{"formula": "FrFe(SO4)2", "sg": "P-3", "xc": "r2SCAN+U", "average spin moment m_s per Fe site including the moments it induces [μB]": 5}
{"formula": "Sr2GdSbO6", "sg": "P2_1/c", "xc": "r²SCAN", "average spin moment m_s per Gd site including the moments it induces [μB]": 7}
{"formula": "Cs2CuCl4", "sg": "Pnma", "xc": "r2SCAN+U+rVV10", "average spin moment m_s per Cu site including the moments it induces [μB]": 1}
{"formula": "KFeGe2O6", "sg": "C2/c", "xc": "r²SCAN", "average spin moment m_s per Fe site including the moments it induces [μB]": 4.93}
{"formula": "ZnNiAlO4", "sg": "C2/c", "xc": "r2SCAN+U", "average spin moment m_s per Ni site including the moments it induces [μB]": 1}
{"formula": "C6H8MnO4S2", "sg": "P2_12_12", "xc": "r2SCAN+rVV10", "average spin moment m_s per Mn site including the moments it induces [μB]": 5}
{"formula": "natrochalcite-type NaNi2H3S2O10", "xc": "r2SCAN+U", "average spin moment m_s per Ni site including the moments it induces [μB]": 2}
{"formula": "Ba2TaVO6", "sg": "I4/mmm", "xc": "r²SCAN", "average spin moment m_s per V site including the moments it induces [μB]": 1.94}
{"formula": "YWO4", "sg": "Cmmm", "xc": "r2SCAN+U", "average spin moment m_s per W site including the moments it induces [μB]": 1}
{"formula": "LaSc2Zn", "sg": "Immm", "xc": "r²SCAN", "average spin moment m_s per Sc site including the moments it induces [μB]": 0.41}
{"formula": "Zn2Mn(PO4)2", "sg": "P2_1/c", "xc": "r2SCAN+U", "average spin moment m_s per Mn site including the moments it induces [μB]": 5}
{"formula": "CsEuI2Cl", "sg": "P4/mbm", "xc": "r2SCAN+U", "average spin moment m_s per Eu site including the moments it induces [μB]": 6.95}